First-principles data

With rev-vdW-DF2, we obtain for MoSTe in R3m (+1.2% biaxial strain in the (0001) plane) a min. optical phonon freq. at Γ (imag. as negative) of 158.7 cm⁻¹.

Calculations on ordered Si₀.₅Ge₀.₅O₂ in P4̄2₁m, tetragonal with DFT-PBE yield a min. optical phonon freq. at Γ (imag. as negative) of 189.7 cm⁻¹, an average electronic part of the relative permittivity of 3.945, an orientationally averaged refractive index in the long-wavelength limit of 1.986 and a birefringence (ne − no) of 0.070.

With DFT-PBEsol, we obtain for β-lead(II) fluoride (+1.5% biaxial strain in the (111) plane) a min. optical phonon freq. at Γ (imag. as negative) of 95.14 cm⁻¹, an average electronic part of the relative permittivity of 3.385, an orientationally averaged refractive index in the long-wavelength limit of 1.840 and a birefringence (ne − no) of 0.004. Experimentally, unstrained PbF2 (cubic, Fm-3m) has a refractive index of 1.7649 (single crystal, at 600 nm). Experimentally, unstrained PbF2 (fluorite, Fm-3m) has an electronic permittivity of 2.9 (approximate value).

With MACE-MPA-0+D3(BJ) (machine-learned potential), we obtain for CsNaSeO₄ in P3̄m1, trigonal a min. optical phonon freq. at Γ (imag. as negative) of -57.97 cm⁻¹.